Simulation summary

monoclinic HfO2, rhodium-for-hafnium substitution, charge -2, spin 1/2, about C1 symmetry, nucleus: O with 2 Hf at 1.99 to 2.09 Å and 1 Rh at 2.02 Å, 2.02 Å from the atom with the most spin; HSE06; ¹⁷O principal hyperfine coupling constant (smallest in magnitude): -2.97 MHz; intermediate-magnitude principal value of the ¹⁷O hyperfine tensor: -3.13 MHz; ¹⁷O HFC principal value A_ii (greatest in magnitude): -4.91 MHz; core contribution to the ¹⁷O Fermi contact term: -0.20 MHz